When the (10-11) surface of TlBa2NbO6 in R-3 is calculated with r²SCAN (remark: may be polar), the surface energy is 1.18 J/m2.
When the ReCuO₄ (011) surface in Cmcm is calculated with r²SCAN+U, the surface energy is 0.23 J/m2.
When the (105) surface of Lu3GeS2 in Immm is calculated with r²SCAN, the surface energy is 0.89 J/m2.
When the (011) surface of Rb2HfO3 in P21/m is calculated with r²SCAN (remark: perhaps lowered by a distortion), the surface energy is 0.37 J/m2.